| compound | case | theory | remark | result |
|---|---|---|---|---|
| atomic boron incorporated interstitially just below the (110)-oriented Nb surface | 1.6 B atoms/nm², most stable site up to 2.15 Å deep | rev-vdW-DF2 | - | maximum host-atom displacement Δr_max 0.77 angstrom; host strain energy E_strain 1.20 eV |
| atomic F on the stepped Rh(211) surface | the most weakly bound atom of an adsorbed layer of 5.6 F atoms/nm² (4 per cell), with the others left on the surface, most stable site | rev-vdW-DF2 | - | greatest distance moved by a host atom under the combined influence of the cell's F atoms 0.21 angstrom; substrate deformation energy per supercell caused by all its F atoms 0.32 eV |
| sulfur interstitial in the subsurface region of IrSi(011) (Si-terminated) | axes b < a < c, 1.3 S atoms/nm², most stable site up to 2.15 Å deep | rev-vdW-DF2 | metastable, as a structure with a displaced host atom lies over 1 eV lower | maximum host-atom displacement Δr_max 0.84 angstrom; host strain energy E_strain 3.14 eV |
| C49-TiSi2(021), Si termination, with S in a subsurface interstitial site | axes a < c < b, 1.2 S atoms/nm², most stable site 2.37 to 4.73 Å deep | rev-vdW-DF2 | the real surface would probably be partly covered by its own adatoms; metastable, as a structure with a displaced host atom lies over 1 eV lower | maximum host-atom displacement Δr_max 1.04 angstrom; host strain energy E_strain 4.06 eV |
| transition state for diffusion of H into the N-terminated ε-TaN(10-11) surface | the most weakly bound atom of an adsorbed layer of 9.5 H atoms/nm² (8 per cell), with the others left on the surface, between its most stable site up to 2.15 Å deep and that 2.15 to 4.3 Å deep | rev-vdW-DF2 | - | greatest distance moved by a host atom under the combined influence of the cell's H atoms 0.14 angstrom; substrate deformation energy per supercell caused by all its H atoms 0.89 eV |
| transition state for S penetration into the Pd(111) surface | 1.7 S atoms/nm², between its most stable site up to 2.15 Å deep and that 2.15 to 4.3 Å deep | rev-vdW-DF2 | the saddle leads to a state with a displaced host atom | maximum host-atom displacement Δr_max 2.17 angstrom; host strain energy E_strain 3.22 eV |
| transition state for diffusion of C into the Al-terminated θ-CuAl2(001) surface | 1.4 C atoms/nm², between its most stable site on the surface and that up to 2.15 Å deep | rev-vdW-DF2 | the highest saddle may be that of a move along the surface | maximum host-atom displacement Δr_max 0.53 angstrom; host strain energy E_strain 0.36 eV |
| transition state for B penetration into the Mo(100) surface | 1.3 B atoms/nm², between its most stable site on the surface and that up to 2.15 Å deep | rev-vdW-DF2 | the saddle leads to a state with a displaced host atom | maximum host-atom displacement Δr_max 1.14 angstrom; host strain energy E_strain 1.35 eV |
| the transition state for diffusion of Cl into the Co/Si-terminated CoSi(100) surface | 1.3 Cl atoms/nm², between its most stable site on the surface and that 2.15 to 4.3 Å deep | rev-vdW-DF2 | the saddle leads to a state with a displaced host atom | maximum host-atom displacement Δr_max 0.74 angstrom; host strain energy E_strain 4.80 eV |
| oxygen interstitial in the subsurface region of PtSi(011) (Si-terminated) | axes b < a < c, 1.3 O atoms/nm², most stable site 2.37 to 4.73 Å deep | rev-vdW-DF2 | - | maximum host-atom displacement Δr_max 0.87 angstrom; host strain energy E_strain 2.03 eV |
| B absorbed interstitially just under the Si-terminated (112) surface of WSi2 (tetragonal) | 1.2 B atoms/nm², most stable site up to 2.15 Å deep | rev-vdW-DF2 | - | maximum host-atom displacement Δr_max 0.84 angstrom; host strain energy E_strain 1.40 eV |
| F occupying an interstitial site under the (110) surface of CsCl-structure RuSi with mixed Ru/Si termination | the most weakly bound atom of an adsorbed layer of 9.6 F atoms/nm² (7 per cell), with the others left on the surface, most stable site 2.15 to 4.3 Å deep | rev-vdW-DF2 | - | greatest distance moved by a host atom under the combined influence of the cell's F atoms 1.11 angstrom; substrate deformation energy per supercell caused by all its F atoms 7.02 eV |
| subsurface interstitial B under the ferromagnetic Ni(100) surface | 1.8 B atoms/nm², most stable site up to 2.15 Å deep | rev-vdW-DF2 | a host atom moved far off its site | maximum host-atom displacement Δr_max 1.42 angstrom; host strain energy E_strain 0.82 eV |
| atomic chlorine incorporated interstitially just below the (10-11)-oriented Ru surface | 1.5 Cl atoms/nm², most stable site 2.15 to 4.3 Å deep | rev-vdW-DF2 | metastable, as a structure with a displaced host atom lies over 1 eV lower | maximum host-atom displacement Δr_max 0.40 angstrom; host strain energy E_strain 3.37 eV |
| the transition state for diffusion of O into the Si/Ti-terminated TiSi(210) surface | axes b < c < a, 1.0 O atoms/nm², between its most stable site up to 2.15 Å deep and that 2.15 to 4.3 Å deep | rev-vdW-DF2 | - | maximum host-atom displacement Δr_max 0.58 angstrom; host strain energy E_strain 1.44 eV |
| transition state for O penetration into the W(110) surface | the most weakly bound atom of an adsorbed layer of 10.5 O atoms/nm² (6 per cell), with the others left on the surface, between its most stable site up to 2.15 Å deep and that 2.15 to 4.3 Å deep | rev-vdW-DF2 | - | greatest distance moved by a host atom under the combined influence of the cell's O atoms 0.30 angstrom; substrate deformation energy per supercell caused by all its O atoms 2.34 eV |